(10-11) V$_5$CAs$_3$ surface (P6$_3$/mcm, no. 193); r2SCAN; work function φ 4.31 eV
(110) Th$_3$TlC surface (Pm-3m, no. 221); r2SCAN+rVV10; work function φ 2.77 eV
MnAm2N3 (Immm), (001) surface; r2SCAN; work function φ 2.92 eV
(113) Hf$_3$CuGa$_3$ surface (C2/m, no. 12); r2SCAN; work function φ 4.55 eV
antiperovskite Nd3TlN, (210) face; r2SCAN; work function φ 2.83 eV
(01-12) rhombohedral Sb surface; r2SCAN+D4; work function φ 4.22 eV; vs experimental value: Sb (rhombohedral, R-3m): work function = 4.55 eV
(310) Ti$_4$TaN$_4$ surface (I4/m, no. 87); LDA; work function φ 3.37 eV
(10-17) Pd$_6$Al surface (R-3m, no. 166); r2SCAN+rVV10; work function φ 5.03 eV
(10-12) Hf$_5$Sb$_3$ surface (P6$_3$/mcm, no. 193); r2SCAN; work function φ 3.93 eV
(203) TaVW surface (P4/nmm, no. 129); r2SCAN; work function φ 4.39 eV
(10-10) Hf$_4$GaN$_2$ surface (P6$_3$/mmc, no. 194); r2SCAN; work function φ 3.87 eV
(100) Li$_3$CuAg$_4$ surface (I4/mmm, no. 139); r2SCAN; work function φ 3.71 eV